DFT results

[DFT (r2SCAN)] hexagonal Y4AsPSe3 in P-6m2, no. 187: ΔH_f = -1.7 eV per atom
[DFT (r2SCAN)] Pb2Si3CGe4 in R3m (remark: doubtful: it includes the strain energy of another functional's geometry): ΔH_f = 0.5 eV per atom
[DFT-PBE] HfSi2GeO8 in P2/m: ΔH_f = -2.5 eV per atom
[DFT (LDA)] cubic Fe7Co in Im-3m, no. 229: ΔH_f = 0.0 eV per atom
[MACE-MPA-0 (machine-learned potential)] tetragonal La2AlRuSe6 in P4/mmm, no. 123: ΔH_f = -0.9 eV per atom
[PET-OMAD-S (machine-learned potential)] TiSnTaTe6, sheet: ΔH_f = -0.3 eV per atom
[DFT-PBE] monoclinic Nb4SiCN2 in C2/m, no. 12: ΔH_f = -0.7 eV per atom
[RPBE] monoclinic ordered Hf0.25Ti0.75Si in Pm, no. 6 (remark: doubtful: it includes the strain energy of another functional's geometry): ΔH_f = -0.7 eV per atom
[WC] orthorhombic K3Cl2Br in Immm, no. 71: ΔH_f = -2.1 eV per atom
[PET-OMAD-S (machine-learned potential)] Cd4SSe3 in Pmm2 (remark: doubtful: it includes the strain energy of another functional's geometry): ΔH_f = -0.4 eV per atom
[DFT (r2SCAN)] Pt6CuAl in P4/mmm (remark: doubtful: it includes the strain energy of another functional's geometry): ΔH_f = -0.4 eV per atom
[SCAN] monoclinic ZrTaSiGe in Pm, no. 6 (remark: doubtful: it includes the strain energy of another functional's geometry): ΔH_f = -0.5 eV per atom